## Hf1 O3 Zn1 (R-3, rhombohedral)
PET-OMat-S (machine-learned potential) results
lowest zone-centre optic mode frequency (negative when imaginary): 99.15 cm-1

## RbInAsH (P63mc)
MACE-MPA-0+D3(BJ) (machine-learned potential) results
lowest zone-centre optic mode frequency (negative when imaginary): 39.56 cm-1

## Au1 Sn1 Zr1 (P6_3mc, hexagonal)
PET-OMAD-S (machine-learned potential) results
lowest zone-centre optic mode frequency (negative when imaginary): 57.08 cm-1

## Ge1 Si1 Ti2 (Pmmm, orthorhombic)
LDA results
lowest zone-centre optic mode frequency (negative when imaginary): 81.34 cm-1

## GaCuS2 (R-3m)
MACE-MPA-0+D3(BJ) (machine-learned potential) results
lowest zone-centre optic mode frequency (negative when imaginary): 75.92 cm-1

## Fe6 Ga1 Sn1 (P-6m2, hexagonal)
SevenNet-l3i5 (machine-learned potential) results
lowest zone-centre optic mode frequency (negative when imaginary): 76.57 cm-1

## Al3 As2 P1 (I-4m2, tetragonal)
PET-OMat-S (machine-learned potential) results
lowest zone-centre optic mode frequency (negative when imaginary): 89.88 cm-1

## N2 Te1 Zr2 (Immm, orthorhombic)
PET-OMat-S (machine-learned potential) results
lowest zone-centre optic mode frequency (negative when imaginary): 24.44 cm-1

## C8H12 (C2/c, monoclinic)
PET-MAD-S 1.6+D3(BJ) (machine-learned potential) results
lowest zone-centre optic mode frequency (negative when imaginary): 45.78 cm-1

## PtRhNiAl3 (P4mm)
SevenNet-l3i5 (machine-learned potential) results
lowest zone-centre optic mode frequency (negative when imaginary): 55.71 cm-1

## B3 Ga1 N2 P2 (Pm, monoclinic)
PET-MAD-S 1.6 (machine-learned potential) results
lowest zone-centre optic mode frequency (negative when imaginary): 58.15 cm-1

## Al1 Fe4 Hf5 (P4/mmm, tetragonal)
LDA results
lowest zone-centre optic mode frequency (negative when imaginary): 42.57 cm-1

## MnHfSb2 (P-3m1)
PET-OMat-S (machine-learned potential) results
lowest zone-centre optic mode frequency (negative when imaginary): 128.5 cm-1

## Bi3 In1 S6 (R3m, rhombohedral)
MACE-MPA-0+D3(BJ) (machine-learned potential) results
lowest zone-centre optic mode frequency (negative when imaginary): 18.73 cm-1

## Ca2 Hg1 Pt2 (Immm, orthorhombic)
PET-OMat-S (machine-learned potential) results
lowest zone-centre optic mode frequency (negative when imaginary): 50.34 cm-1

## Cr2 F7 K1 (Cmmm, orthorhombic)
PET-OMat-S (machine-learned potential) results
remark: not the ground state
lowest zone-centre optic mode frequency (negative when imaginary): -176.4 cm-1

## CaTeO4 (I41/a)
r²SCAN results
lowest zone-centre optic mode frequency (negative when imaginary): 102.0 cm-1

## HfZr2N (Immm)
GGA-PBEsol results
lowest zone-centre optic mode frequency (negative when imaginary): 129.6 cm-1

## Mn4FePtPd4 (P4mm)
GGA-PBEsol results
remark: not the ground state
lowest zone-centre optic mode frequency (negative when imaginary): 56.68 cm-1

## Hg1 Mg1 Te2 (R3m, rhombohedral)
PET-OMat-S (machine-learned potential) results
lowest zone-centre optic mode frequency (negative when imaginary): 27.45 cm-1

## Al2TeSe (P63mc)
HSE06+D3 results
lowest zone-centre optic mode frequency (negative when imaginary): 13.54 cm-1

## Co1 Hf1 Ru1 Zr1 (F-43m, cubic)
HSE results
lowest zone-centre optic mode frequency (negative when imaginary): 160.7 cm-1

## Li2 O3 Se1 Ta2 (P3m1, trigonal)
MACE-MPA-0 (machine-learned potential) results
lowest zone-centre optic mode frequency (negative when imaginary): 37.90 cm-1

## C1 Hf1 N1 Zr1 (P4mm, tetragonal)
PET-OMat-S (machine-learned potential) results
lowest zone-centre optic mode frequency (negative when imaginary): 116.6 cm-1

## In1 Rh7 (Fm-3m, cubic)
GGA-PBEsol results
lowest zone-centre optic mode frequency (negative when imaginary): 101.3 cm-1

## Cr1 N5 Ta3 V1 (R3m, rhombohedral)
PET-OMat-S (machine-learned potential) results
lowest zone-centre optic mode frequency (negative when imaginary): 59.57 cm-1

## Fe3AlSn2 (P6/mmm)
GGA-PBEsol results
lowest zone-centre optic mode frequency (negative when imaginary): 112.1 cm-1

## Cu1 Mg2 (Fm-3m, cubic), cell parameters taken from Mg2Ni
r²SCAN results
lowest zone-centre optic mode frequency (negative when imaginary): 220.7 cm-1

## Cu1 Ga1 In1 Pt1 (F-43m, cubic)
GGA-PBEsol results
lowest zone-centre optic mode frequency (negative when imaginary): 78.12 cm-1

## C3H20N4O10 (Fmm2, orthorhombic), under 1 GPa pressure
rVV10 results
lowest zone-centre optic mode frequency (negative when imaginary): 66.35 cm-1

## Zr3C4 (Immm)
PET-OMat-S (machine-learned potential) results
lowest zone-centre optic mode frequency (negative when imaginary): -141.8 cm-1

## C6H23N3NiO7Se (P-1, triclinic)
rVV10 results
lowest zone-centre optic mode frequency (negative when imaginary): 31.92 cm-1